Computed values

trigonal TiCaTeO6 (P312, trigonal); r²SCAN; formation energy: -2.44 eV per atom
rhombohedral beryllium sulfide (R3m, rhombohedral); r²SCAN; strongest infrared line: 564 cm-1; strongest infrared line's intensity: 727 km/mol; total infrared intensity: 1152 km/mol; highest polar longitudinal frequency: 674 cm-1
tetragonal ZnLa2BaS5 (I4/mcm, tetragonal); r2SCAN + spin-orbit coupling; undoped conductivity over relaxation time (900 K): 5.7e-05 ×10¹⁸ per Ω m s
rhombohedral ordered Ga0.5Al0.5Sb0.5As0.5 (R3m, rhombohedral); r2SCAN + spin-orbit coupling (remark: The undoped crystal's own electrons and holes change the coefficient by 10 μV/K or more up to 10¹⁹ per cm³ at 300 K, up to 10¹⁹ at 600 K and up to 10²⁰ at 900 K, and the second set's often at heavier doping and lower temperature too. Those values, of which some even have their sign reversed, hang on the gap, and on giving electrons and holes the same relaxation time. r2SCAN usually makes a gap too narrow. HSE06 gives these bands a gap of 0.04 eV); undoped Seebeck coefficient (300 K): -23 μV/K; undoped Seebeck coefficient (600 K): -35 μV/K; undoped Seebeck coefficient (900 K): -38 μV/K
orthorhombic Zn2Na2Si2O7 (Ama2, orthorhombic), electrons; HSE06 + spin-orbit coupling; highest power factor over relaxation time (300 K): 2.8 ×10¹⁰ W/(m K² s); highest power factor over relaxation time (600 K): 7.9 ×10¹⁰ W/(m K² s); highest power factor over relaxation time (900 K): 14 ×10¹⁰ W/(m K² s)
orthorhombic RuOF2 (Immm, orthorhombic); r2SCAN+rVV10 and HSE06; highest polar longitudinal frequency: 992 cm-1
K3CeY2Se6 (C2/m); r2SCAN+rVV10; rms displacement along one axis at 298 K (K): 0.127 Å; rms displacement along one axis at 298 K (Ce): 0.093 Å; rms displacement along one axis at 298 K (Y): 0.094 Å; rms displacement along one axis at 298 K (Se): 0.098 Å
orthorhombic K3MoOS4H (Pmn21, orthorhombic); r2SCAN+rVV10; rms displacement at 298 K (O, a): 0.163 Å; rms displacement at 298 K (O, b): 0.166 Å; rms displacement at 298 K (O, c): 0.128 Å; rms displacement at 298 K (H, a): 0.271 Å; rms displacement at 298 K (H, b): 0.254 Å; rms displacement at 298 K (H, c): 0.190 Å
orthorhombic Cu2SiS3 (Cmc21, orthorhombic); r²SCAN (remark: signs depend on the cell's orientation); electrons' part of the Pockels coefficient (r51): 0.54 pm/V; electrons' part of the Pockels coefficient (r33): 0.06 pm/V; electrons' part of the Pockels coefficient (r13): 0.58 pm/V; electrons' part of the Pockels coefficient (r42): 0.04 pm/V; electrons' part of the Pockels coefficient (r23): 0.04 pm/V
monoclinic Sc2CaTe4 (P2/m, monoclinic), electrons; r2SCAN + spin-orbit coupling (remark: The undoped crystal's own electrons and holes change the coefficient by 10 μV/K or more up to 10¹⁸ per cm³ at 300 K, up to 10¹⁹ at 600 K and up to 10²⁰ at 900 K, and the second set's often at heavier doping and lower temperature too. Those values hang on the gap, and on giving electrons and holes the same relaxation time. r2SCAN usually makes a gap too narrow. HSE06 gives these bands a gap of 0.54 eV); highest power factor over relaxation time (300 K): 8.1 ×10¹⁰ W/(m K² s); highest power factor over relaxation time (600 K): 26 ×10¹⁰ W/(m K² s); highest power factor over relaxation time (900 K): 46 ×10¹⁰ W/(m K² s)
orthorhombic epsilon-gallium(III) oxide, holes; r2SCAN + spin-orbit coupling (remark: The holes are so heavy that they may hop rather than move in bands, which the calculation assumes); Seebeck coefficient at 600 K (doping 1e+18 per cm³): 830 μV/K; Seebeck coefficient at 600 K (doping 1e+19 per cm³): 632 μV/K; Seebeck coefficient at 600 K (doping 1e+20 per cm³): 434 μV/K; Seebeck coefficient at 600 K (doping 1e+21 per cm³): 237 μV/K
monoclinic calcium pyroborate (P21/c, monoclinic), holes; HSE06 + spin-orbit coupling; Seebeck coefficient at 900 K (doping 1e+18 per cm³): 769 μV/K; Seebeck coefficient at 900 K (doping 1e+19 per cm³): 571 μV/K; Seebeck coefficient at 900 K (doping 1e+20 per cm³): 372 μV/K; Seebeck coefficient at 900 K (doping 1e+21 per cm³): 168 μV/K
Ca4Mg4Fe3H22 (P-43m); r²SCAN; vibrational free energy (50 K): 151 meV/atom; vibrational free energy (100 K): 150 meV/atom; vibrational free energy (200 K): 145 meV/atom; vibrational free energy (298 K): 135 meV/atom; vibrational free energy (600 K): 83 meV/atom; vibrational free energy (1000 K): -29 meV/atom
SrCaYRuO6 (Pc); r²SCAN; mean on site force constant (Sr): 119 N/m; mean on site force constant (Ca): 95 N/m; mean on site force constant (Y): 254 N/m; mean on site force constant (Ru): 556 N/m; mean on site force constant (O): 175 N/m
orthorhombic thallium acetylacetonate (Iba2, orthorhombic), electrons; r2SCAN + spin-orbit coupling; Seebeck coefficient at 900 K (doping 1e+18 per cm³): -724 μV/K; Seebeck coefficient at 900 K (doping 1e+19 per cm³): -525 μV/K; Seebeck coefficient at 900 K (doping 1e+20 per cm³): -328 μV/K; Seebeck coefficient at 900 K (doping 1e+21 per cm³): -142 μV/K
triclinic VNdO3 (P-1, triclinic); r2SCAN+U; nearest neighbours (V–O): 1.98 Å; nearest neighbours (Nd–O): 2.34 Å